Simulation summary

With MACE-MPA-0 (machine-learned potential), we obtain for AsB$_{3}$P$_{2}$ (space group P3m1) an energy of formation of -0.27 eV/atom.
With optB88-vdW, we obtain for lead mercury sulfide (PbHgS$_{2}$) (space group R3m) an energy of formation of -0.33 eV/atom.